{"compound": "B in place of one Co atom 4.1 Å below the Al/Co-terminated CoAl(110) surface", "method": "r2SCAN+rVV10 on rescaled rev-vdW-DF2 geometries", "remark": "the same calculation in rev-vdW-DF2 missed its lab check on pure metals; the slab may have a lower magnetic state; run without spin, though it may be magnetic", "substitution energy of B for Co (B referenced to gas-phase BH₃ minus 3/2 H₂, Co to ferromagnetic bulk Co) [eV]": 2.01}
{"compound": "substitutional Ge on one Si site 4.4 Å below the Si-terminated C54-TiSi₂(111) surface", "system": "axes a < b < c", "method": "rev-vdW-DF2", "remark": "this method missed its lab check on pure metals; the clean surface is partly reconstructed", "Ge_Si defect formation energy with chemical potentials from solid Ge and solid Si [eV]": 0.29}
{"compound": "Al-terminated RuAl(100) surface with one Al atom at 5.8 Å depth replaced by P", "method": "r2SCAN+rVV10 on rescaled rev-vdW-DF2 geometries", "remark": "the same calculation in rev-vdW-DF2 missed its lab check on pure metals", "formation energy of substitutional P at the Al site relative to PH₃(g) − 3/2 H₂(g) and Al(s) [eV]": -0.29}
{"compound": "substitutional Nb at a site 4.4 Å below the Mo(110) surface", "method": "rev-vdW-DF2", "remark": "this method missed its lab check on pure metals", "Nb_Mo defect formation energy with chemical potentials from solid Nb and solid Mo [eV]": -0.39}
{"compound": "substitutional W at a site 3.0 Å below the Ru(101̄0) surface", "method": "r2SCAN+rVV10 on rescaled rev-vdW-DF2 geometries", "remark": "the same calculation in rev-vdW-DF2 missed its lab check on pure metals", "W_Ru defect formation energy with chemical potentials from solid W and solid Ru [eV]": -0.41, "segregation energy ΔE_seg referenced to a like site 4.6 Å beneath the surface (negative values favour this site) [eV]": -0.21}
{"compound": "Mo in place of one Si atom 4.9 Å below the Ni/Si-terminated NiSi(111) surface", "system": "axes b < a < c", "method": "RPBE on rescaled rev-vdW-DF2 geometries", "remark": "the same calculation in rev-vdW-DF2 missed its lab check on pure metals", "Mo_Si defect formation energy with chemical potentials from solid Mo and solid Si [eV]": 2.53}
{"compound": "Si in place of one Mo atom 3.1 Å below the Si-terminated tetragonal MoSi2(112) surface", "method": "r2SCAN+rVV10 on rescaled rev-vdW-DF2 geometries", "remark": "the same calculation in rev-vdW-DF2 missed its lab check on pure metals", "Si_Mo defect formation energy with chemical potentials from solid Si and solid Mo [eV]": 3.81, "segregation energy ΔE_seg referenced to a like site 5.0 Å beneath the surface (negative values favour this site) [eV]": -0.82}
{"compound": "Al in place of one Rh atom in the top plane of the Rh(111) surface", "method": "BEEF-vdW on rescaled rev-vdW-DF2 geometries", "remark": "the same calculation in rev-vdW-DF2 missed its lab check on pure metals", "Al_Rh defect formation energy with chemical potentials from solid Al and solid Rh [eV]": -1.98, "segregation energy ΔE_seg referenced to a like site 4.3 Å beneath the surface (negative values favour this site) [eV]": -0.26}
{"compound": "W in place of one Co atom in the top plane of the Co/Si-terminated CoSi2(110) surface", "method": "RPBE on rescaled rev-vdW-DF2 geometries", "remark": "the same calculation in rev-vdW-DF2 missed its lab check on pure metals", "formation energy of substitutional W on the Co site, referenced to solid W and ferromagnetic solid Co [eV]": 1.89}
{"compound": "Cu in place of one Si atom in the top plane of the Si-terminated NbSi2(10-12) surface", "method": "BEEF-vdW on rescaled rev-vdW-DF2 geometries", "remark": "the same calculation in rev-vdW-DF2 missed its lab check on pure metals; metastable, as the impurity lies lower away from the site", "Cu_Si defect formation energy with chemical potentials from solid Cu and solid Si [eV]": 1.52, "segregation energy ΔE_seg referenced to a like site 4.1 Å beneath the surface (negative values favour this site) [eV]": -0.03}
{"compound": "H_Si defect 0.6 Å beneath the Co/Si-terminated (100) surface of CoSi", "system": "H sits at the side of the vacancy, whose formation is included", "method": "RPBE on rescaled rev-vdW-DF2 geometries", "remark": "the same calculation in rev-vdW-DF2 missed its lab check on pure metals; the clean slab may be magnetic", "substitution energy (H taken from gaseous ½ H2, Si returned to solid Si) [eV]": 1.94}
{"compound": "substitutional S at a site 5.4 Å below the Cu(100) surface", "method": "r2SCAN+rVV10 on rescaled rev-vdW-DF2 geometries", "remark": "the same calculation in rev-vdW-DF2 missed its lab check on pure metals", "formation energy of substitutional S on the Cu site relative to H₂S(g) − H₂(g) and Cu(s) [eV]": 0.66}